DFT results

1. gaseous RhBr2⁺, triplet, cation of: rhodium dibromide: ωB97M-V//ωB97X-D3(BJ) (remark: a ground state's spin is unsure) quintet–triplet electronic energy gap (E_Q − E_T) 0.21 eV
2. gaseous RhOCl, name: chlorooxorhodium: PBE0-D3(BJ)//ωB97X-D3(BJ) quintet–triplet electronic energy gap (E_Q − E_T) 0.39 eV
3. gaseous RuMeCl2⁻, triplet, anion of: dichloro(methyl)ruthenium: B2GP-PLYP-D3(BJ)//ωB97X-D3(BJ) quintet–triplet electronic energy gap (E_Q − E_T) 0.47 eV
4. gaseous Os(OH)2, name: dihydroxoosmium: r²SCAN-D4//ωB97X-D3(BJ) (remark: a ground state's spin is unsure) quintet–triplet electronic energy gap (E_Q − E_T) 0.19 eV
5. gaseous OsCp⁻, triplet, anion of: (cyclopentadienyl)osmium: B2GP-PLYP-D3(BJ)//ωB97X-D3(BJ) (remark: a ground state's spin is unsure) quintet–triplet electronic energy gap (E_Q − E_T) 0.40 eV
6. gaseous RuFCl2⁺, triplet, cation of: dichlorofluororuthenium: ωB97M-V//ωB97X-D3(BJ) (remark: a ground state's spin is unsure) quintet–triplet electronic energy gap (E_Q − E_T) 0.11 eV
7. gaseous TaMe, name: methyltantalum: PBE0-D3(BJ)//ωB97X-D3(BJ) quintet–triplet electronic energy gap (E_Q − E_T) 0.07 eV
8. gaseous WCl(OH), name: chloro(hydroxo)tungsten: B2GP-PLYP-D3(BJ)//ωB97X-D3(BJ) (remark: a ground state's spin is unsure) quintet–triplet electronic energy gap (E_Q − E_T) 0.26 eV